monoclinic C5Ta2WZr2(100) surface in C2/m (film thickness 4.6 Å) was studied in r2SCAN+SOC, where its calculated energy band gap equals 0.00 eV.